Calculated properties

Task: estimate the r2SCAN result for lithium dissolved at low concentration in Al1 C4 Ti3 (space group Pm-3m).
Answer: Li solution energy E_sol 0.05 eV, E_sol(Li) at the solubility limit 0.36 eV and relaxation volume of the Li solute 8.2 Å³